DFT results

Crystal & Symmetry & Case & Method & Remark & Result \\
\hline
4H-SiC & - & Ti-for-Si substitution neighboring a Mg-for-Si substitution, 4H polytype, charge 0, spin 1, on the quasi-cubic site of Si and the quasi-cubic site of Si, about C1 symmetry, nucleus: C with 3 Si at 1.83 to 1.85 Å and 1 Mg at 2.12 Å, 3.43 Å from the atom with the most spin & PBEsol on HSE06 geometries & the ground state is unsure & isotropic ¹³C hyperfine coupling a 8.59 MHz; axial ¹³C hyperfine coupling b (A∥ = a + 2b) 9.58 MHz; net spin on the atom (in its Voronoi cell) 0.211 electrons \\
C & Fd-3m & Na on C's site, charge 0, spin 3/2, about Td symmetry, nucleus: C with 4 C at 1.54 to 1.55 Å, 2.54 Å from the atom with the most spin, mean of 12 alike & HSE06 hybrid DFT & - & isotropic ¹³C hyperfine coupling a 3.64 MHz; axial ¹³C hyperfine coupling b (A∥ = a + 2b) -0.44 MHz; net spin on the atom (in its Voronoi cell) 0.014 electrons; net s spin on the atom (in its PAW sphere) 0.002 electrons; net p spin on the atom (in its PAW sphere) 0.010 electrons \\